Computed values

With rev-vdW-DF2, we obtain for the surface reaction AlH3(ads) + NiCl2(ads) → AlH3Cl(ads) + NiCl(ads) on Al-terminated Ni2Al3(10-11) a dTS(Ni-Cl), breaking bond of 2.95 angstrom, a transition-state Al–Cl distance for the bond being formed of 3.76 angstrom, an abs(ν_imag) at the TS, rigid slab of 64 1/cm, a net charge on the adsorbate at the saddle point (Bader partitioning) of -3.89 e and a ΔZPE‡ (forward) of 0.00 eV.
Calculations on an O atom (bonded to 2 Ga and 2 Zn; 3.38 Å from the defect) at interstitial H (charge -1; as a hydroxyl; nearest metals Ga at 2.4 Å, Ga at 2.5 Å, Zn at 2.8 Å, Ga at 2.9 Å and Ga at 3.0 Å) in amorphous Ga-Zn oxide (Ga:Zn = 5:1) with r2SCAN meta-GGA (remark: not checked against measurements; a learned potential made the glass; metals trap two of the electrons; includes a lasting rearrangement of the glass; without the cell's charged background, about 0.2 eV higher per unit of positive charge; with the core hole its sign may differ) yield an O 1s BE shift (initial state only) vs. mean O BE of the defect-free film of 0.33 eV and a defect-induced initial-state shift in the O 1s binding energy of the same atom of 0.22 eV.
Calculations on the gas-phase ligand exchange NbH3Cp2 + SiH2Cl2 → NbH2Cp2Cl + SiH3Cl with transition-state theory with Eckart tunneling on PW6B95-D3(BJ)//ωB97X-D3(BJ) (remark: not checked against measurements; part of the path wasn't followed, so the barrier may be higher) yield a common logarithm of the high-pressure limiting rate coefficient in cm³ molecule⁻¹ s⁻¹ at 100 °C of -25.3, a common logarithm of the high-pressure limiting rate coefficient in cm³ molecule⁻¹ s⁻¹ at 200 °C of -23.1, a common logarithm of the high-pressure limiting rate coefficient in cm³ molecule⁻¹ s⁻¹ at 300 °C of -21.6 and a common logarithm of the high-pressure limiting rate coefficient in cm³ molecule⁻¹ s⁻¹ at 400 °C of -20.6.
With RPBE ΔSCF on r2SCAN+rVV10 geometries, we obtain for a surface Ta atom (bonded to 5 N and H, and to C of the adsorbate; 0.7 Å below the adsorbate-free surface's top heavy atom; one of 2 alike) beside intact adsorbed InMe3 on bare cubic TaN(100), distorted (coverage 0.65 per nm²) (remark: its lab check passed, but had no case like this; the thin slab distorts; the surface is metastable, as it has a lower form; the slab is probably too thin, so it may be 0.4 eV off; its calibration, in a metal, may not carry over; at best metastable, as a reacted form is lower) a Ta 4f7/2 binding energy (referenced to the Fermi level, calibrated to one measured line) of 23.84 eV.
Calculations on the sulfur-tin pair (S_As–Sn_Ga) in gallium arsenide (net charge 0 e) with r2SCAN meta-GGA (remark: such values missed their lab check, which had only other elements; one k-point can split like atoms by about 0.3 eV) yield an initial-state chemical shift of the Ga 2p binding energy with respect to the defect-free host, averaged over 3 atoms located 2.7 Å from the center of the defect of 0.25 eV, an initial-state chemical shift of the Ga 2p binding energy with respect to the defect-free host, averaged over 2 atoms located 5.0 Å from the center of the defect of 0.02 eV, a Ga 2p initial-state CLS (binding-energy scale, perfect-crystal reference) of one atom at a distance of 5.1 Å from the defect centre of 0.02 eV and an initial-state chemical shift of the Ga 2p binding energy with respect to the defect-free host, averaged over 2 atoms located 5.9 Å from the center of the defect of -0.13 eV.
With PBEsol ΔSCF on HSE06 geometries, we obtain for a Si atom (bonded to 1 O at 1.65 Å and 3 Si at 2.37 to 2.49 Å; 1.3 Å from the defect's centre; 0.4 Å into the Si from the Si/SiO2 interface at the channel's upper face) at an O vacancy (charge 0; 0.1 Å into the amorphous SiO2 from the Si/SiO2 interface at the channel's upper face) in a stack of Hf0.5Zr0.5O2-on-SiO2 dielectric stack on the (001) surface of silicon (remark: atoms' shifts narrowly missed their lab check; one small model of the interface; the frozen core made Si's shifts 12% too large in test molecules) a Si 2p core-level shift relative to the mean binding energy inside defect-free Si of 1.07 eV, an initial-state term of the Si 2p XPS chemical shift, measured from the mean peak position within the Si layer of the defect-free model of 0.79 eV and a final-state relaxation part of the Si 2p chemical shift vs. the average line inside defect-free silicon of 0.28 eV.
With DD-r2SCAN, we obtain for the arsenic-phosphorus pair (As_Si–P_C) in 4H-silicon carbide (P63mc, #186) (at the h site of C and the k site of Si, spin moment 1 μB in charge state +1 and 0 μB in charge state 0) (remark: one charge is never the lowest (negative U); the same atoms are lower as another defect; such values missed their lab check) a lattice relaxation energy in charge state +1, starting from the relaxed structure of charge state 0 of 0.72 eV, a Huang–Rhys factor in charge state +1, starting from the geometry of charge state 0 of 20, a ħΩ (charge +1, +1/0 configuration coordinate) of 33 meV, a lattice relaxation energy in charge state 0, starting from the relaxed structure of charge state +1 of 0.60 eV, a Huang–Rhys factor in charge state 0, starting from the geometry of charge state +1 of 16 and a ħΩ (charge 0, +1/0 configuration coordinate) of 34 meV.
Calculations on the lanthanum-lanthanum pair (La_Hf–La_Hf) in ferroelectric orthorhombic hafnium oxide (minimum-energy configuration at every charge state) with HSE06 hybrid DFT (remark: not checked against measurements) yield a lowest eigenvalue of the elastic dipole tensor in charge state 0 (positive for lattice expansion) of 29.5 eV, a median of the three elastic dipole tensor eigenvalues for the defect with charge 0 (positive when the crystal tends to expand) of 36.7 eV and a largest eigenvalue of the defect force-dipole tensor at charge 0 (positive when the defect expands the lattice) of 47.7 eV.
Calculations on N substituting for O near the a-Al2O3/a-InGa3Zn2O8 interface (within a-Al2O3, 0.7 Å beyond interface 1, first shell of 3 Al) with r2SCAN meta-GGA (remark: one site in one model; includes a wider rearrangement of the stack; not converged with the cell's size; the same calculation in HSE06 missed its lab check) yield an effective electron correlation energy, U_eff, of the defect in charge state 0 of 0.38 eV.
With ωB97M-V//ωB97X-D3(BJ), we obtain for the gas-phase dissociation Sc(NEtMe)2(OH)⁻ → Sc(NEtMe)(OH) + NEtMe⁻ (remark: not checked against measurements) a dissociation energy at 0 K of 3.30 eV.
With HSE06 hybrid DFT, we obtain for antimony incorporated on the magnesium sublattice in normal spinel magnesium aluminate (μi = μi(pure element) for every species) (remark: not checked against measurements) a defect formation energy ΔHD,q (q = -1, EF = EV) of 14.79 eV.
With rev-vdW-DF2, we obtain for the dissociation of adsorbed Ni(CH2CHCH2)2 into adsorbed Ni(CH2CHCH2)(CH2CHCH) and H on Al/Ni-terminated NiAl(110) at a preadsorbed Ni coverage of 22.4 nm⁻² (periodic surface cell of 0.94 square nanometres) (remark: this method missed its lab check on clean surfaces' barriers; the surface itself rearranges) an ETS − E(gas-phase reactant) of -2.46 eV.
With DD-PBE0 + transition-state theory with r2SCAN prefactors, we obtain for H at an interstitial site in a-SnO2 (simulation cell of 156 atoms, sample ID 1) (remark: a learned potential made the glass; the activation energy is too high, to judge by measurements on In-Ga-Zn oxides) a log₁₀(D / cm² s⁻¹) in charge state +1 at 100 °C of -18.2, a log₁₀(D / cm² s⁻¹) in charge state +1 at 200 °C of -14.7, a log₁₀(D / cm² s⁻¹) in charge state +1 at 300 °C of -12.4 and a log₁₀(D / cm² s⁻¹) in charge state +1 at 400 °C of -10.8.
Calculations on the gas-phase dissociative ionization e⁻ + ZrCp(NMe2) → ZrCp + NMe2⁺ (rearranged) + 2 e⁻ with CCSD(T)//ωB97X-D3(BJ) (remark: not checked against measurements; a ground state's spin is unsure) yield a thermochemical threshold at 0 K of 9.74 eV.
With r2SCAN+rVV10, we obtain for a single Mn adatom on Nb(110) a closest Nb separation at the diffusion saddle point (lowest-barrier hop) of 2.65 angstrom, a height above the topmost atom of the clean surface at the saddle point of the lowest-barrier hop of 2.12 angstrom, a Bader partial charge at the lowest-barrier hop's transition state of 0.00 e and an absolute Hirshfeld spin moment of the adatom at the saddle point of the easiest hop of 4.48 Bohr magnetons.
Calculations on an O atom (bonded to 2 Ga and 1 Zn at 1.87 to 1.98 Å) in a-GaZnO (Ga:Zn = 1:2) (undefected host, quenched structure no. 4) with HSE06 on r2SCAN geometries (remark: such values missed their lab check; a learned potential made the glass) yield a nuclear quadrupole coupling constant C_Q of ¹⁷O of 3.95 MHz.